GLLB-SC predicts that C2HgN2Se2 in P21/c has a computed minimum direct band gap of 3.785 eV.

SCAN+rVV10 predicts that GaAl3P2Sb2 in P-4m2 has a computed minimum direct band gap of 0.997 eV.

DD-r2SCANH gives RbInAsH in P3m1 a computed minimum direct band gap of 1.605 eV.

GW (G₀W₀@r2SCAN) gives KLiHgSe2 in I-4m2 a computed minimum direct band gap of 1.648 eV.

LDA predicts that Y3AgO6 in P2/m has a computed minimum direct band gap of 1.042 eV.

GW (G₀W₀@PBEsol) predicts that NaPtO6I in P312 has a computed minimum direct band gap of 3.998 eV.

PBE0@PBE gives RbLiS in P4/nmm a computed minimum direct band gap of 4.766 eV.

HSE06 predicts that Ca2GeO4 in Fddd has a computed minimum direct band gap of 5.472 eV.